First-principles data

formula  space group  system  method  result
AgPtY₂  Amm2  -  DFT-r2SCAN  lowest zone-center optical phonon frequency (negative if imaginary) 77.61 cm^-1
MgRh₅  R32  at 12 GPa  DFT-PBEsol  lowest zone-center optical phonon frequency (negative if imaginary) 136.8 cm^-1
Al₄GaN₂P₃  I4̄m2  +1.6% biaxial strain in the (001) plane, other dimensions held  SG4  lowest zone-center optical phonon frequency (negative if imaginary) 90.23 cm^-1
TaHfC2  R3m  -  DFT-PBEsol  lowest zone-center optical phonon frequency (negative if imaginary) 119.1 cm^-1; basal-plane resistivity due to electron-phonon scattering at 300 K 36.41 uOhm cm; phonon-limited resistivity along the c axis at 300 K 98.45 uOhm cm; λ 0.717; electron MFP at 300 K 2.855 nm
La₂MgO₆Ti  R3̄  -  DFT-HSE06  lowest zone-center optical phonon frequency (negative if imaginary) -39.26 cm^-1
C₂Ta  P6/mmm  on the lattice of TaB2  PET-MAD-S 1.6 (machine-learned potential)  lowest zone-center optical phonon frequency (negative if imaginary) -561.0 cm^-1
Al₄CoPt₃  R3  at 3 GPa  DFT-r2SCAN  lowest zone-center optical phonon frequency (negative if imaginary) 100.8 cm^-1
Cd5SSeTe3  R3m  -1.6% uniaxial strain along [0001]  Stillinger-Weber (force field)  lowest zone-center optical phonon frequency (negative if imaginary) 33.53 cm^-1
FeMn₂Ti₃  P4/mmm  -  PET-OMat-S (machine-learned potential)  lowest zone-center optical phonon frequency (negative if imaginary) 106.4 cm^-1
ordered Rb₀.₂₅K₀.₅Na₀.₂₅I  P2/m  -  PET-MAD-S 1.6 (machine-learned potential)  lowest zone-center optical phonon frequency (negative if imaginary) 30.98 cm^-1
GeSSe  Cc  -  DFT-r2SCAN  lowest zone-center optical phonon frequency (negative if imaginary) 69.79 cm^-1; Tr(κL)/3 at 300 K 5.331 W/mK; orientation-averaged phonon thermal conductivity at 300 K for isotopically pure material 5.516 W/mK
Cl₄Co₄OS₃  P3m1  -  r2SCAN+rVV10  lowest zone-center optical phonon frequency (negative if imaginary) 167.8 cm^-1